| formula | space group | case | functional | remark | result |
|---|---|---|---|---|---|
| W2Re2S5Se3 | P3m1 | - | SCAN | doubtful: it includes the strain energy of another functional's geometry | heat of formation -0.45 eV per atom |
| ordered PtIn$_{1.25}$Ga$_{0.75}$ | P-43m, No. 215 | - | AM05 | doubtful: it includes the strain energy of another functional's geometry | heat of formation -0.47 eV per atom |
| Al$_5$Ni | C2/m, No. 12 | -4.5% uniaxial strain parallel to [100] | PBE | - | longest Al–neighbour distance in the first coordination sphere 2.926 Å; mean strain normal to the load axis 1.851 % |
| MoNbS$_4$ | P-6m2, No. 187 | -1% uniaxial strain parallel to [11-20] | PBE+D3(BJ) | - | average DOS within approximately ±0.2 eV of the Fermi level 0.424 states/eV per atom; strain energy E$_s$ 1.192 meV per atom; uniaxial stress σ (positive in tension) -1.940 GPa |